With DFT-PBEsol, we obtain for CdRbP (space group P6̄m2) an isotropic shear modulus μ (Hill approximation) of 19.60 GPa, a polycrystalline Young's modulus (Hill) of 48.97 GPa, a C11 of 91.86 GPa, a C12 of 36.95 GPa and a C13 of 7.60 GPa.

Calculations on Y₃LaO₈ (space group Cm) with MACE-MPA-0 (machine-learned potential) yield an isotropic shear modulus μ (Hill approximation) of 50.75 GPa, a polycrystalline Young's modulus (Hill) of 132.4 GPa, a maximum phonon frequency at Γ (simulation cell) of 770.2 cm^-1, a ΔH_mix relative to LaO₂ (Amm2) and YO₂ (Amm2) of 1.073 meV/atom, a ν (Hill average) of 0.305 and an isotropic aggregate V_P of 5.820 km/s.

Calculations on SrSn4Se5 (space group Immm) with PET-OMAD-S (machine-learned potential) yield an isotropic shear modulus μ (Hill approximation) of 22.15 GPa, a polycrystalline Young's modulus (Hill) of 57.26 GPa, a ν (Hill average) of 0.293, an isotropic aggregate V_P of 3.595 km/s, a polycrystalline transverse sound velocity of 1.946 km/s and a Θ_D (elastic) of 215.0 K.

With PET-MAD-S 1.6+D3(BJ) (machine-learned potential), we obtain for RhRbO₂ (space group R3̄m) an isotropic shear modulus μ (Hill approximation) of 72.10 GPa, a polycrystalline Young's modulus (Hill) of 183.2 GPa, a C11 of 266.8 GPa, a C12 of 85.27 GPa, a C13 of 74.21 GPa and a C33 of 208.2 GPa.

Calculations on Al₃Ru₂Ti (space group P4/mmm) with PET-OMat-S (machine-learned potential) yield an isotropic shear modulus μ (Hill approximation) of 76.15 GPa, a polycrystalline Young's modulus (Hill) of 194.1 GPa, a C11 of 245.6 GPa, a C12 of 106.3 GPa, a C13 of 111.2 GPa and a C33 of 165.4 GPa.

With MACE-MPA-0 (machine-learned potential), we obtain for ZrSeH₂ (space group R3m) an isotropic shear modulus μ (Hill approximation) of 65.53 GPa, a polycrystalline Young's modulus (Hill) of 156.2 GPa, a C11 of 194.6 GPa, a C12 of 59.15 GPa, a C13 of 22.90 GPa and a C33 of 168.3 GPa.

With SevenNet-0 (machine-learned potential), we obtain for Zn₂BeMgTe₄ (space group P3m1) an isotropic shear modulus μ (Hill approximation) of 16.37 GPa, a polycrystalline Young's modulus (Hill) of 43.84 GPa, a C11 of 68.04 GPa, a C12 of 36.63 GPa, a C13 of 29.61 GPa and a C33 of 80.97 GPa.

Calculations on IrTa (space group I4₁/amd) with PET-OMAD-S (machine-learned potential) yield an isotropic shear modulus μ (Hill approximation) of 101.6 GPa, a polycrystalline Young's modulus (Hill) of 272.0 GPa, a C11 of 386.4 GPa, a C12 of 288.9 GPa, a C13 of 194.9 GPa and a C33 of 403.2 GPa.